According to DFT (r2SCAN), CaRh$_6$P$_4$ (P-6m2) has a modulus of rigidity of 60.5 GPa and a tensile modulus of 166 GPa.
According to r2SCAN+rVV10, V$_2$Co$_2$GaSb (I-42d) has a modulus of rigidity of 81.9 GPa and a tensile modulus of 213 GPa.
At the DFT (r2SCAN) level, L21 Ni$_2$VAl shows a modulus of rigidity of 64 GPa and a tensile modulus of 175 GPa.
At the DFT (r2SCAN) level, ReB4 (P63/mmc) shows a modulus of rigidity of 240.8 GPa and a tensile modulus of 579 GPa.